{"formula": "monoclinic Cu2Co8Ni", "sg": "C2/m, #12", "xc": "DFT (PBEsol)", "V/N [Å³ per atom]": 10.6}
{"formula": "tetragonal BaPt2Al2", "sg": "I4/mmm, #139", "xc": "r²SCAN-L", "DOS within ~0.2 eV of E_F [states/eV per atom]": 0.443}
{"formula": "NpAsS", "sg": "P4/nmm", "case": "(100) surface, 5.7 Å film", "xc": "PBEsol+D3(BJ)", "total magnetic moment per atom [μB/atom]": 1.11}
{"formula": "CaSn2S3", "sg": "I4/mmm", "case": "(110) surface, 8.6 Å film", "xc": "HSE06 hybrid DFT", "calculated E_g [eV]": 1.14}